First-principles data

r2SCAN+rVV10 predicts that the Cd3In2S6(02-21) surface (#146) has a γ_surf of 0.57 J/m2.
r2SCAN predicts that BaPdGe2 (#63) has a ratio of the second-largest to the largest principal plasma energy of 0.82, a solar absorptance of a flat surface of 46 %, a visible light transmission (VLT) at 10 nm film thickness of 40 %, a −ε1/ε2 at 633 nm of 0.15, a reflectance at 633 nm of 50 % and a polarised reflectance contrast ΔR at 633 nm of 14 points.
r2SCAN predicts that CuGa3As2Se2 (#115) has a clamped-ion permittivity ε∞ computed with the r2SCAN functional of 11.16.
r2SCAN predicts that the (130) surface of HfZr2C3 (Immm) has a γ_surf of 1.77 J/m2.
r2SCAN predicts that TmCuO2 (#166) has a shear modulus of 40 GPa and an E-modulus of 111 GPa.
r2SCAN predicts that Hf6CO2 (P-31m) has a computed electronic band gap of 0.00 eV.
Boltzmann equation in PET-MAD, on a structure that the potential relaxed and DFT didn't gives CuAl3As2Te2 (P-4m2) (temperature: 300, grain: 20) a coherence fraction κC/κL at 300 K (MLIP, BTE) of 0.39 %, a MLIP-BTE ratio of four-phonon to total scattering for heat-conducting modes at T = 300 K of 12.8 %, a phonon mean free path at 50% cumulative lattice thermal conductivity at 300 K (BTE, machine-learning potential) of 154.9 nm, a lattice thermal conductivity along the a axis at 300 K from the Boltzmann transport equation with a machine learning interatomic potential of 17.47 W/m·K, a MLIP-based phonon thermal conductivity in the b direction at 300 K from Boltzmann transport theory of 17.47 W/m·K and a c-axis lattice thermal conductivity at 300 K from the Boltzmann transport equation with a machine-learned potential of 9.80 W/m·K.
r2SCAN+rVV10 predicts that CuAu2SbTe4 (#121) has a bulk modulus B0 of 58 GPa.
r2SCAN+rVV10 gives LiCu2Au8 (#12) a magnetic moment per atom of 0.00 μ_B/atom.
ensemble Monte Carlo (on r2SCAN's valleys corrected by HSE06) gives sphalerite ZnSe (bands: hse06, direction: fastest, kelvin: 300, field: 100, length: 50) an electron peak velocity v_peak of 1.83 10⁷ cm/s, a field E at which electron vd reaches 90% of v_max of 22 kV/cm, an electron peak-velocity field of 28 kV/cm, an electron velocity roll-off from the peak field Ep to 2E_p of 35 %, an electron vd (100 kV/cm) of 0.89 10⁷ cm/s and a mean electron energy ⟨E⟩ (F = 100 kV/cm) of 1.217 eV.
r2SCAN gives the Hf2TiN(10-11) surface (#194) a γ_surf of 2.06 J/m2.
r2SCAN, of the electrons alone, at long wavelengths predicts that Ca2Ga2O5 (Ima2) has a birefringence of 0.026 and a refractive index of 1.902.
r2SCAN+rVV10 gives Pd5SnSe2 (I4/mmm) a magnetic moment per atom of 0.00 μ_B/atom.
r2SCAN+rVV10 gives the La3Sb2S(01-12) surface (#164) a γ_surf of 0.68 J/m2.
r2SCAN+rVV10 gives MgZnS2 (#33) a hydrostatic piezoelectric coefficient dh of 0.1 pC/N, an algebraically smallest principal piezoelectric strain constant under a polar-axis field of -3.6 pC/N, a maximum shear piezoelectric coefficient of 9.4 pC/N and a highest piezoelectric coupling k² for thickness-shear vibration of 4.14 %.
Boltzmann equation in the hybrid HSE06 gives HfV2O6 (Pmn21) (temperature: 300) a HSE06 average phonon linewidth-to-frequency ratio at 300 K of 3.1 % and a HSE06 coherence fraction κC/(κP + κC) at 300 K of 15.07 %.
r2SCAN+U gives MgV2O4 (I41/a) a phonon mean free path at 50% cumulative lattice thermal conductivity at 300 K (BTE, r2SCAN+U) of 146.3 nm and a four-phonon contribution to the total scattering rate of heat-carrying phonons at 300 K (BTE, r2SCAN+U) of 3.2 %.
r2SCAN+rVV10 gives Pr4AgTe3 (Cmmm) (remark: 4f moments left out) a magnetic moment per atom of 0.00 μ_B/atom.
r2SCAN gives SrZr(BO3)2 (#148) a lattice thermal conductivity along the a axis at 300 K from the Boltzmann transport equation with r2SCAN of 5.21 W/m·K, a component of the lattice thermal conductivity tensor along b at 300 K (DFT-r2SCAN, BTE) of 5.21 W/m·K, a lattice thermal conductivity along [001] at 300 K obtained by solving the BTE with r2SCAN force constants of 3.44 W/m·K, a κ-weighted median phonon MFP (r2SCAN, BTE, 300 K) of 16.2 nm, a direction-averaged phonon thermal conductivity of the isotopically pure crystal at 300 K from the Boltzmann transport equation with r2SCAN of 4.68 W/m·K and a four-phonon scattering fraction for heat-carrying modes at 300 K from the Boltzmann transport equation with r2SCAN of 9.9 %.
Boltzmann equation in r2SCAN+U predicts that SrLaFeSnO6 (#7) has a relative contribution of phonon coherences to the lattice thermal conductivity at 300 K (BTE, r2SCAN+U) of 12.57 % and an average frequency-normalised phonon broadening at 300 K from r2SCAN+U Boltzmann transport calculations of 2.84 %.
r2SCAN predicts that CdBeGe2N4 (#82) has a magnetic moment per atom of 0.00 μ_B/atom.
Boltzmann equation in r2SCAN predicts that SrZnO2 (Pnma) has a wave-like tunneling fraction of the lattice thermal conductivity at 300 K from the Boltzmann transport equation with r2SCAN of 6.28 %, a ratio of maximum to minimum directional lattice thermal conductivity at 300 K from the Boltzmann transport equation with the r2SCAN functional of 1.67, a worst-direction phonon thermal conductivity kph at 300 K (Boltzmann transport, r2SCAN) of 3.90 W/m·K, a mean relative phonon linewidth at 300 K (BTE, r2SCAN) of 2.69 %, a directionally averaged lattice thermal conductivity κL at 300 K from the r2SCAN phonon BTE of 5.23 W/m·K and an average lattice thermal conductivity at 300 K for a grain size of 20 nm (r2SCAN) of 2.7 W/m·K.
r2SCAN predicts that Lu2WO6 (#19) has a computed electronic band gap of 3.83 eV.
HSE06 predicts that ilmenite-type MnSnO3 (remark: without scattering by spins) has a phonon thermal conductivity along a at 300 K from the BTE with HSE06 force constants of 8.76 W/m·K, a HSE06-BTE κl ∥ b at 300 K of 8.76 W/m·K, a lattice thermal cond. κ_latt ∥ c (T = 300 K, HSE06, Boltzmann eq.) of 6.61 W/m·K, a HSE06-BTE average κ_lat at 300 K with no isotope scattering of 8.11 W/m·K and a κph at 300 K along the most thermally conductive direction, from the BTE at the HSE06 level of 8.76 W/m·K.